Calculated properties

hydroxylated monoclinic ZrO2(-111), with 4.5 bridging OH per nm², band of the bend of OH bonded to Hf and two Zr (the higher in wavenumber of 2 such; one mode per cell) at the reacting site before the step O-H* + O-HfCl3* → (O)2HfCl2* + HCl (earlier: HfCl4 binds at O-H and loses Cl as HCl), 1.3 nm² cell by PBEsol (remark: such values missed their lab check in r2SCAN+rVV10) => harmonic frequency 838 cm-1
the reaction RuCl2(CO)3* → RuCl(CO)3* + Cl* on Ru(0001) precovered with 9.8 H per nm², 1.02 nm² cell by harmonic transition-state theory on r2SCAN+rVV10//rev-vdW-DF2 (remark: the same calculation in rev-vdW-DF2 missed its lab check on clean surfaces' barriers; may be too fast, as any rise to the separated fragments isn't counted) => log10 of the rate constant of the forward reaction in s⁻¹ at 200 °C 11.9, log10 of the rate constant of the forward reaction in s⁻¹ at 300 °C 12.0, log10 of the rate constant of the forward reaction in s⁻¹ at 400 °C 12.1, log10 of the reactive sticking coefficient at 300 °C, neglecting site blocking by the layer 0.0
hexagonal TaSi2 [P6222], vacancy-mediated migration of Y, Ta-site substitutional–vacancy pair, vacancy also on the Ta site by r²SCAN => Bader charge on Y in the most stable configuration 1.36 e, m_Y, lowest-energy state 0 μB, defect relaxation volume in the ground state 7.1 Å^3, minimum Y-Si distance in the ground state 2.68 Å, minimum Y-Ta distance in the ground state 3.22 Å
GaN/SiO2 heterostructure formed on the polar surfaces of GaN, N atom (bonded to 1 O at 1.49 Å and 2 Ga at 1.94 to 1.95 Å; bonded to the added O; 1.0 Å into the GaN from the interface at the Ga face (0001) of GaN) at a Ga dangling bond (backed by three N) with added O (charge +1; 0.3 Å into the GaN from the interface at the Ga face (0001) of GaN) in a stack by PBEsol ΔSCF on HSE06 geometries (remark: atoms' shifts narrowly missed their lab check; one small model of the interface) => N 1s core-level shift relative to the same atom in the defect-free structure 1.87 eV, initial-state component of the N 1s CLS vs. the same atom in the defect-free cell 1.85 eV, final-state (screening) contribution to the N 1s binding energy shift relative to the same atom in the defect-free structure 0.02 eV
amorphous InGaZnO4 (a-InGaZnO4), Ga atom (with a share of the trapped electrons; neighbours O at 1.89 and 1.95 Å; H at 1.62 Å; nearest metal In at 2.61 Å; 1.59 Å from the defect) at an O vacancy with one H 2.6 Å away (charge -1; as H on metal; the missing O was bonded to 1 In, 1 Ga and 1 Zn; the metals nearest to the vacant site are In at 1.5 Å, Ga at 1.6 Å, Ga at 2.6 Å, Ga at 3.5 Å and Ga at 3.6 Å) by r²SCAN (remark: a learned potential made the glass; the structure isn't a minimum in HSE06; metals trap two of the electrons, and in HSE06 such forms are almost never as stable as charge +1) => excess s-electron population in the atomic sphere over that of the same atom in the absence of the defect 0.14
amorphous In-Ga-Zn-O (In:Ga:Zn = 2:1:3), In atom (bonded to 4 O; to 5 O without the defect; 2.46 Å from the defect) at an O vacancy (charge 0; the missing O was bonded to 3 In and 1 Zn; nearest metals In at 1.7 Å, Zn at 1.9 Å, In at 2.5 Å, In at 2.6 Å and In at 3.2 Å) by r²SCAN (remark: not checked against measurements; a learned potential made the glass; includes a lasting rearrangement of the glass; with the core hole its sign may differ) => initial-state ΔBE(In 1s) vs. the In mean in the defect-free film 0.71 eV, initial-state chemical shift of the In 1s XPS binding energy from the same atom's defect-free value 0.47 eV
gaseous IrO(CH2CHCH2)(CO)2 by ωB97X-D3(BJ) => molecular dipole moment 2.85 D
orthorhombic PdSi [Pnma], freestanding 0.84 nm (100) film, [001] transport at 300 K, 12 atomic layers, two Si-terminated surfaces with an as-cut outer Si–Pd interlayer distance of 0.97 Å by RPBE on rescaled r2SCAN geometries (remark: not checked against measurements) => ballistic conductance per unit width 2.35 G₀/nm, Sharvin conductance per unit cross section GSh/A 0.214 ×10¹⁵ S/m², (G_bal/A)/(G_bal/A)_bulk 0.485, σ/σ_bulk (same constant τ) 0.259
α-cristobalite SiO2(101) with 4.9 single silanols per nm², In atom (in C6H18ClInSbSi2; bonded to Cl and Sb, and to 2 O of the surface) of the adsorbed product of the step O-InCl2* + Sb(SiMe3)3 → O-InCl(Sb(SiMe3)2)* + SiMe3Cl (earlier: InCl3 monomer binds at O-H and loses Cl as HCl), coverage 0.61 per nm² by HSE06 ΔSCF on r2SCAN+rVV10 geometries (remark: not checked against measurements; the product may have lower forms; less sure, as electrons probably drifted into a level that the hole pulls down) => In 3d5/2 XPS peak shift in binding energy, referenced to In with 3 bonded Cl neighbours in InCl3 vapour -2.53 eV
Zn in place of Si near the interface of amorphous SiO2 atop amorphous InGaZnO4 in model 2, interface 2, depth 5.7 Å into a-SiO2, 4 oxygen neighbors by HSE06 (remark: one site in one model) => net spin moment of the cell at charge 0 0.00 μB, shortest bond length of the Zn atom, to O, charge state 0 1.776 Å, intrinsic atomic orbital charge, Zn atom, q = 0 1.51 e
amorphous In-Zn-O with In:Zn = 1:5, O atom (neighbours Zn at 1.93 Å (which has 3 O), Zn at 2.01 Å (5 O), In at 2.03 Å (4 O); 2.36 Å from the defect) at an O vacancy with one H 3.3 Å away (charge 0; as H on metal; the missing O was bonded to 4 Zn; the metals nearest to the vacant site are In at 1.8 Å, Zn at 2.0 Å, Zn at 2.1 Å, In at 2.5 Å and Zn at 3.4 Å) by LAK on r2SCAN geometries (remark: not checked against measurements; a learned potential made the glass; it may ionize in a larger cell; this form is never the stable one in HSE06) => ¹⁷O isotropic hyperfine coupling constant -19.0 MHz, ¹⁷O hyperfine coupling Axx (smallest-magnitude principal value) -5.1 MHz, intermediate-magnitude principal value of the ¹⁷O hyperfine tensor -5.3 MHz, largest-magnitude ¹⁷O A-tensor principal component -46.5 MHz
Pt solute atom at the [001] symmetric tilt Σ5 (210) grain boundary in face-centred cubic Ir, one solute per 0.83 nm² of boundary area by RPBE (remark: only its sign in r2SCAN was checked against measurements; the fracture surfaces are metastable) => Rice-Wang change in cleavage work per impurity atom (negative when embrittling), impurity at its minimum-energy site on either cleaved surface -0.50 eV
second intermediate in the aqueous cleavage of the Si-C bond of SiF3-CH2F (a cluster model of a low-k film, as made or after a plasma) by HF2⁻, 3 further explicit waters, etchant at 1 mol/L, associative path; at this point: adduct by B3LYP-D4/C-PCM => Si-C bond distance (bond to the leaving group) 1.934 Å
rock salt-type AlN:Li,P (4.17% Li, 4.17% P, relative to all cations), zero stress, one Al44Li2P2N48 special quasirandom structure (SQS) by r2SCAN+rVV10 => average Bader charge of Al 2.54 e, average Bader charge of P 3.11 e, average Bader charge of Li 0.88 e, average Bader charge of N -2.50 e
bare β-Si3N4 (0001) surface, surface Si atom (bonded to 3 N, and to F of the adsorbate; 0.2 Å below the adsorbate-free surface's top heavy atom) beside reacted BF3 (split into BF2 (on N and Si) and F (on Si)), adsorption density 0.67 nm⁻² by HSE06 ΔSCF on r2SCAN+rVV10 geometries (remark: its lab check passed, but had no case like this; the surface is metastable, as it has a lower form; other products may be lower) => Si 2p3/2 core ionization energy (relative to the vacuum level of the surface with no adsorbate, calibrated using one experimental peak) 108.31 eV, Si 2p3/2 core-level shift with respect to the substrate line 1.50 eV
(110) surface of molybdenum with a 2×1 superstructure of oxygen in threefold hollows at half-monolayer coverage, C atom (in C3H8N; bonded to 3 H and N) of reacted Zr(NEtMe)4 (split into C9H24N3Zr (on Mo and O) and C3H8N (on Mo)), adsorption density 0.55 nm⁻² by RPBE ΔSCF on r2SCAN+rVV10 geometries (remark: its lab check passed, but had no case like this; other products may be lower) => C 1s core-level binding energy relative to EF (calibrated against one experimental peak) 284.96 eV
hexagonal NbSi2 [P6222], substitutional La impurity at the Si site, chemical-potential range limited by precipitation of the pure elements or by vacancies forming spontaneously, without other compounds as competing phases by PBEsol on r2SCAN geometries (remark: not checked against measurements) => heat of solution of bulk lanthanum at the Nb-rich limit 3.40 eV, heat of solution of bulk lanthanum at the Si-rich limit 4.39 eV
trigonal V2N [P-31m], Na impurity, chemical-potential range limited by precipitation of the pure elements or by vacancies forming spontaneously, without other compounds as competing phases by PBEsol on r2SCAN geometries (remark: the same calculation in r2SCAN missed its lab check) => equilibrium Ea for V-vacancy-assisted diffusion from the ground-state site, V-rich 5.42 eV, equilibrium Ea for V-vacancy-assisted diffusion from the ground-state site, N-rich 3.74 eV
substitutional Mo on the Al sublattice at the NiAl(110)/bcc Ta(110) coincidence interface, areal solute density 1/0.70 nm⁻², commensurate 2:3 surface cells, θ = 0°, ε(Ta) = 0.1%, 0.1% by PBEsol (remark: not checked against measurements; an idealized interface, with no sites tried inside the Ta) => segregation energy at the most stable site, relative to a substitutional site in bulk NiAl (negative = favorable segregation) -0.70 eV
the aqueous cleavage of the Si-Ge bond of SiF3-Ge(SiH3)3 (a cluster model of SiGe) by F⁻, 3 further explicit waters, etchant at 1 mol/L, associative path by ωB97M-V/SMD//B3LYP-D4 (remark: this method missed its lab check; rough, as its top isn't a saddle; ωB97M-V's barriers for Ge and SiGe are far above those from measured etch rates) => gas-phase ΔEel part of the activation Gibbs energy at 25 °C -68.1 kJ mol⁻¹, continuum solvation contribution to ΔG‡ at 25 °C 29.4 kJ mol⁻¹, ZPE correction to the activation free energy at 25 °C 7.7 kJ mol⁻¹, thermal enthalpy contribution to the Gibbs free energy of activation at 25 °C -0.3 kJ mol⁻¹, −TΔS‡ at 25 °C 57.7 kJ mol⁻¹
first transition state in the aqueous cleavage of the B-O bond of B(OH)2-OSi(OH)3 (a cluster model of borosilicate glass) by H3PO4, no further explicit waters, etchant at 1 mol/L, associative path; at this point: B-O forms and H transfer by B3LYP-D4/C-PCM => B-O bond distance (bond to the leaving group) 1.538 Å, imaginary frequency magnitude 816 cm-1, internuclear distance of the nascent B–O bond 1.556 Å, angle between the forming bond and the leaving-group bond 104 deg
the aqueous oxidation of the Si-Si bond of SiH3-SiH3 (a cluster model of silicon) by HO2⁻, 6 further explicit waters, etchant at 1 mol/L, an alternative to the lowest path found, multistep oxidation by ωB97M-V/SMD//B3LYP-D4 (remark: this method missed its lab check) => Gibbs free energy of activation ΔG‡ at 25 °C for the greatest climb from the reactants or any previously reached minimum 66.7 kJ mol⁻¹
GaN, substitutional Ta impurity at the Ga site, charge +1, spin 1/2, about Cs symmetry, nucleus: Ga with 4 N at 1.93 to 1.97 Å, 3.28 Å from the atom with the most spin, mean of 2 alike by HSE06 => ⁶⁹Ga nuclear quadrupole coupling eQV_zz/h 12.5 MHz, EFG asymmetry parameter η 0.49, ∫(ρ↑ − ρ↓) dV over the atom's Voronoi cell 0.008 electrons, site-projected net spin of s character (PAW sphere) 0.003 electrons, PAW-sphere p spin population of the atom 0.003 electrons, Nd↑ − Nd↓ in the atom's PAW sphere 0.001 electrons
gas-phase dissociative ionization e⁻ + MoO2(NH2)(iPr-amd) → MoO2(iPr-amd) + NH2⁺ + 2 e⁻, iPr-amd: N,N'-diisopropylacetamidinato by B2GP-PLYP-D3(BJ)//ωB97X-D3(BJ) (remark: not checked against measurements) => thermochemical reaction threshold ΔE(0 K) 14.02 eV
monoclinic YAl3N4 [Cm], substitutional Pd impurity at the Al site, ordered compound, not a random alloy, Wyckoff site 2a, 4 × N at d_avg = 1.95 Å by DD-RSH-CAM => spectral width of the emission at room temperature (e⁻ capture, initial q = 0) 0.56 eV
orthorhombic HfO2 [Pca21], substitutional Zr impurity at the Hf site neighboring a vacancy on the O sublattice, charge -1, spin 1/2, on the O site with 4 Hf at a mean 2.18 Å, about C1 symmetry, nucleus: Zr with 6 O at 2.10 to 2.42 Å, part of the defect and with the most spin by r2SCAN on HSE06 geometries (remark: the electron may be partly the host's own) => ∫(ρ↑ − ρ↓) dV over the atom's Voronoi cell 0.360 electrons
bare Rh(111), ordered monolayer of the alcohol C12H26O (R-OH → RO* + ½ H2, R = dodecyl), 5.36 molecules per nm², 1 per cell by rev-vdW-DF2 (remark: this kind of calculation missed its lab check) => film thickness from the topmost atom of the uncoated substrate to the topmost atom of the monolayer, ignoring hydrogen 16.4 Å
Si0.5Ge0.5(100) surface with OH on the Si atom and H on the Ge atom of every dimer, on alternating sides of the dimer row, etch step (*Ge)2(*GeH)Si(OH) + HF(g) → (*Ge)(*GeH)SiF(OH) + *GeH (HF breaking the Si-Ge back bond), Si site with initial bond lengths Si-O 1.66 Å and Si-Ge 2.38, 2.39, 2.46 Å, breaking the 2.38 Å bond, 1.22 nm² cell by r2SCAN+rVV10 (remark: one random arrangement of the alloy) => transition-state shift in the cell's outward dipole moment, referenced to the surface before the step -0.13 e Å, Hirshfeld (stockholder) charge of the reacting germanium atom in the activated complex 0.02 e, Hirshfeld (stockholder) charge of the reacting silicon atom in the activated complex 0.24 e, Hirshfeld (stockholder) charge of the reacting fluorine atom in the activated complex -0.21 e, Hirshfeld (stockholder) charge of the reacting hydrogen atom in the activated complex 0.01 e, shift in the cell's outward dipole moment in the adsorbed-product state, referenced to the surface before the step -0.10 e Å
Si on Hf's site near the interface of monoclinic HfO2(001) on amorphous SiO2, site bonded to 7 O atoms, 3.9 Å on the monoclinic HfO2 side of interface 1 by HSE06 (remark: one site in one model; a metastable level; includes a wider rearrangement of the stack; this method missed its lab check) => ε_vert(+1→0) − E_VBM(monoclinic HfO2) 3.28 eV, reorganisation energy released in charge state 0 after vertical charge transition from +1 1.85 eV, ε_vert(0→+1) − E_VBM(monoclinic HfO2) 0.01 eV, reorganisation energy released in charge state +1 after vertical charge transition from 0 1.42 eV, ΔQ (+1/0) 4.1 amu^½ Å
Si, substitutional Pt atom neighboring a substitutional Te atom, total magnetization (μB): 1 for q = +1, 0 for q = 0 by DD-r2SCAN (remark: the spin is unsure) => ΔQ (+1/0) 2.84 amu^½ Å, maximum ionic displacement between the +1 and 0 charge states 0.14 Å
Si–Si bond rupture in aqueous medium with OH⁻ as the etching species (silicon represented by the cluster SiH2(SiH3)–SiH3), 1 explicit waters beyond the reactants, c(etchant) = 1 mol/L, associative by ωB97M-V/SMD//B3LYP-D4 (remark: this method missed its lab check; the vibrations don't confirm a saddle; with so few waters the barrier may be far off) => Gibbs free energy of activation ΔG‡ at 25 °C for the greatest climb from the reactants or any previously reached minimum 32.7 kJ mol⁻¹, log10 of the Eyring rate constant per bond (s⁻¹) at 25 °C and 1 M etchant 7.1, decimal logarithm of the second-order Eyring rate coefficient per bond in dm³ mol⁻¹ s⁻¹ at 25 °C and infinite dilution 7.1
the aqueous oxidation of the Si-Ge bond of Si(GeH3)(SiH3)(OH)-GeH3 (a cluster model of SiGe) by HO2⁻, 3 further explicit waters, etchant at 1 mol/L, multistep oxidation by LC-ωPBE-D3(BJ)/SMD//B3LYP-D4 (remark: this method missed its lab check; the change with temperature is unreliable; ωB97M-V's barriers for Ge and SiGe are far above those from measured etch rates) => log10 of the Eyring rate constant per bond (s⁻¹) at 80 °C and 1 M etchant 4.2